Ta3V2Si (space group Cmmm) was studied in OFR2 (remark: doubtful: it includes the strain energy of another functional's geometry), where its energy of mixing from V5Si and Ta5Si in the Cmmm structure equals 20.8 meV/atom.